DFT results

Crystal; Symmetry; Case; Method; Remark; ¹H isotropic hyperfine coupling constant [MHz]; ¹H anisotropic hyperfine constant b (A∥ = a + 2b) [MHz]; Local spin population from Voronoi analysis [electrons]
bixbyite In2O3; Ia-3; interstitial F next to interstitial H, charge +1, spin 1/2, about C1 symmetry, nucleus: H with 1 O at 0.98 Å, part of the defect, 7.64 Å from the atom with the most spin; r2SCAN on HSE06 geometries; the defect's images may have set the spin's place; -0.06; 0.40; 0.000
bixbyite yttria; -; (Si_Y + H_i) complex, charge +1, spin 1/2, on the Y site with 6 O at a mean 2.28 Å, about C1 symmetry, nucleus: H with 1 O at 1.00 Å and 2 Y at 2.64 to 2.71 Å, part of the defect, 2.1 Å from the atom with the most spin; PBEsol on HSE06 geometries; this charge is never the stable one; 1.45; 30.2; 0.237
GaN (gallium(III) nitride); -; (As_N + H_i) complex, charge 0, spin 1/2, about Cs symmetry, nucleus: H with 1 N at 1.06 Å and 1 Ga at 1.82 Å, part of the defect, 1.82 Å from the atom with the most spin; PBEsol on HSE06 geometries; this charge is never the stable one; -17.0; 30.3; 0.196
Ge (germanium); -; H_i center, at the measured lattice, charge 0, spin 1/2, about D3d symmetry, nucleus: H with 2 Ge at 1.67 to 1.68 Å, part of the defect, 1.67 Å from the atom with the most spin; DD-PBE0 on HSE06 geometries; "this charge is never the stable one; probably depends on the cell's size"; -15.0; 5.46; 0.038
ordered Hf0.5Zr0.5O2; Pc; (Y_Hf + H_i) complex, polar orthorhombic phase, Hf and Zr in alternate (001) planes, charge -1, spin 1/2, about C1 symmetry, nucleus: H with 1 O at 1.02 Å, 1 Y at 2.41 Å, 1 Hf at 2.42 Å and 1 Zr at 2.57 Å, part of the defect, 2.57 Å from the atom with the most spin; r2SCAN on HSE06 geometries; this charge is never the stable one; 42.1; 20.0; 0.226
monoclinic zirconium dioxide; -; (Nb_Zr + H_i) complex, charge +1, spin 1/2, about C1 symmetry, nucleus: H with 1 O at 0.98 Å and 1 Nb at 2.34 Å, part of the defect, 2.34 Å from the atom with the most spin; PBEsol on HSE06 geometries; -; 16.3; 4.75; 0.019
AlN (aluminum nitride); -; (Ca_Al + H_i) complex, charge -1, spin 1/2, about Cs symmetry, nucleus: H with 3 Al at 2.00 to 2.10 Å, 4 N at 2.13 to 2.29 Å and 1 Ca at 2.27 Å, part of the defect and with the most spin; r2SCAN on HSE06 geometries; this charge is never the stable one; 1062; 2.58; 0.485
hexagonal La2O3; P-3m1; vacancy of O next to interstitial H, charge -3, spin 1, on the O site with 4 La at a mean 2.39 Å, about C3v symmetry, nucleus: H with 4 La at 2.28 to 2.38 Å, part of the defect, 2.28 Å from the atom with the most spin; DD-PBE0 on HSE06 geometries; not fully relaxed; -2.72; -0.49; 0.042